Computed values

## MgZn₃Te₄ (P4̄3m, no. 215)
r2SCAN+D3(BJ) results
remark: doubtful: it includes the strain energy of another functional's geometry
enthalpy of mixing ΔH_mix from the F4̄3m end members ZnTe and MgTe: 15.55 meV atom⁻¹